DFT results

- ZnSnAsSb [R3m, rhombohedral]: PBEsol frequency of the lowest Γ-point optical mode (negative values denote imaginary frequencies) 38.32 cm^-1
- TaWNb [Amm2]: SevenNet-0 (machine-learned potential) formation energy from the elements -0.14 eV/atom
- AuAg$_{2}$ [C2/m, monoclinic]: EAM (force field) atomic volume 17.0 Å³/atom
- Be$_{2}$CdZnS$_{4}$ [P3m1, trigonal]: PBEsol static relative permittivity 8.6